Simulation summary

Calculations on the reaction O-H* + Hf(NMe2)4 → O-Hf(NMe2)3* + HNMe2 (Hf(NMe2)4 = tetrakis(dimethylamido)hafnium) at a full inhibitor layer of benzoic acid (bound by PhCOOH + OH* → C7H5O2* + H2O; 5.0 per nm²) on amorphous HfO2 film surface with an areal OH density of 6.7/nm² (at a gas pressure of 10 Pa, in a 1.19 nm² simulation cell) with transition-state theory on optB88-vdW//r2SCAN+rVV10 (remark: not checked against measurements; from a constrained structure, not a true saddle; one patch of a glass that a learned potential made; with estimated vibrations) yield a decadic logarithm of the rate coefficient in s⁻¹ for reaction out of the adsorbed state at 250 °C of -80.7.